ωB97X-D3(BJ) gives the entrance complex for the Rh(CO)4 + OH abstraction channel of the gas-phase O + RhH(CO)4 reaction (triplet) a Rh-H distance (bond that the reaction breaks) of 1.58 Å, a Rh-H Mayer bond order (bond that the reaction breaks) of 0.87, a O-H distance (bond that the reaction forms) of 2.45 Å and a O-H Mayer bond order (bond that the reaction forms) of 0.04.